Task: estimate the r2SCAN molecular dynamics result for the recoil ejection of Ti from the surface of initially bare TiN(100), then modified (N replaced by O: 8.4 per nm²) (kick along the outward normal to the Ti atom, which has 2 Ti-N and 3 Ti-O bonds to the surface and lies 0.36 Å below the highest atom, 0.71 nm² cell at 0 K, one trajectory after a recoil of 6.922 eV).
Answer: attractive force drawing Ti back to the surface after 111.95 fs 0.56 eV/Å and attractive force drawing Ti back to the surface after 142.83 fs 0.24 eV/Å